Calculated properties

Compound	Symmetry	System	Functional	Remark	Result
Sc3Ti5C8	R-3m	-	linear response in r2SCAN	-	electron-phonon coupling λ 0.37
2H-WTe2	P63/mmc	-	DFT (r2SCAN)	-	electronic permittivity by r2SCAN 14.43
Hf7CeO16	P1	-	DFT (r2SCAN)	-	bulk modulus 199 GPa
Nb6Zr	R-3	(14-50) face	DFT (r2SCAN)	-	surface energy 2.19 J/m²
NiMgB8O14	Amm2	-	r2SCAN+U	-	density 3.63 g/cm³; energy above competing phases 14 meV/atom
V3TaO10	P4/n	-	r2SCAN+rVV10	-	energy of formation -2.65 eV per atom
Rb2Ba3Ta2W2O15	P-3m1	-	hybrid DFT (HSE06)	-	calculated band gap 4.67 eV
Sr8As5Br	I-4	-	hybrid DFT (HSE06)	-	calculated band gap 1.89 eV
Os4ThSb12	Im-3	(100) face	DFT (r2SCAN)	may be polar	surface energy 1.04 J/m²
Pd3GeO8	R-3m	-	hybrid DFT (HSE06)	-	calculated least direct gap 3.05 eV
Li3CaHf12N16	Im-3m	-	r2SCAN, from the optical spectrum	-	plasma energy of the free electrons 5.52 eV
In2BaO4	P2_1/c	-	r2SCAN+rVV10	-	energy of formation -2.22 eV per atom
LuAgV2Te4	P21/m	temperature: 300	DFT (r2SCAN)	-	share of the heat-carrying phonons' scattering that is by four-phonon collisions at 300 K by the Boltzmann equation in r2SCAN 12.6 %; free path beyond which half of the heat is carried at 300 K by the Boltzmann equation in r2SCAN 24.7 nm
TaTi4N5	I4/m	-	DFT (r2SCAN)	-	logarithmic mean energy of the phonons that couple in r2SCAN 27.2 meV; London penetration depth without defects in r2SCAN 38 nm; coherence length without defects in r2SCAN 30 nm; spread of the superconducting gap over the Fermi surface in r2SCAN 35 %; product of λ and the phonons' mean square energy in r2SCAN 1184 meV²
Tc2Os7C	P-6m2	-	hybrid DFT (HSE06)	-	calculated band gap 0.00 eV
GaGeCN	R3m	temperature: 300	Boltzmann equation in r2SCAN	-	mean lattice thermal conductivity in r2SCAN at 300 K 155.7 W/(m K); lattice thermal conductivity in its worst direction at 300 K by the Boltzmann equation in r2SCAN 150.52 W/(m K); ratio of the best direction's lattice thermal conductivity to the worst's at 300 K by the Boltzmann equation in r2SCAN 1.05; mean width of the phonons, as a share of their frequency, at 300 K by the Boltzmann equation in r2SCAN 0.20 %; share of the lattice thermal conductivity that is tunnelling between modes at 300 K by the Boltzmann equation in r2SCAN 0.00 %
AlLaSrO4	P2_1/c	(10-1) face	DFT (r2SCAN)	-	surface energy 1.19 J/m²
V6Zn4Ca5O24	I4_122	temperature: 300	r2SCAN+U	-	lattice thermal conductivity along c at 300 K by the Boltzmann equation in r2SCAN+U 1.91 W/(m K)
Pd3Co2	R-3m	(01-15) face	DFT (r2SCAN)	-	work function 4.94 eV
Ba2Hf2O2F10	C2/m	-	a learned potential, harmonic, on a structure that the potential relaxed and DFT didn't	-	lowest optical phonon at Γ (negative if imaginary) by a learned potential 77 cm⁻¹; highest phonon at Γ without the LO shift by a learned potential 898 cm⁻¹; lowest phonon among the waves that double the cell (negative if imaginary) by a learned potential 39 cm⁻¹; most imaginary phonon (negative, or 0 if there is none) by a learned potential 0 cm⁻¹; top of the phonon spectrum by a learned potential 898 cm⁻¹; mean phonon frequency by a learned potential 276 cm⁻¹
Nb7LaO19	P1	temperature: 300	DFT (r2SCAN)	-	lattice thermal conductivity in its best direction at 300 K by the Boltzmann equation in r2SCAN 4.06 W/(m K); mean lattice thermal conductivity with one isotope of each element at 300 K by the Boltzmann equation in r2SCAN 2.68 W/(m K); share of the heat-carrying phonons' scattering that is by four-phonon collisions at 300 K by the Boltzmann equation in r2SCAN 8.9 %; free path beyond which half of the heat is carried at 300 K by the Boltzmann equation in r2SCAN 9.4 nm; lattice thermal conductivity along a at 300 K by the Boltzmann equation in r2SCAN 1.83 W/(m K); lattice thermal conductivity along b at 300 K by the Boltzmann equation in r2SCAN 4.06 W/(m K)
In2SeS2	I4_1md	-	r2SCAN+rVV10	-	shear modulus 12 GPa; Young's modulus 31 GPa
IrCoSe3	P2_1/c	(011) face, ISPIN = 1	r2SCAN+rVV10	-	surface energy 1.13 J/m²
Y4Cu2O7	C2/m	-	r2SCAN+U	-	bulk modulus 119 GPa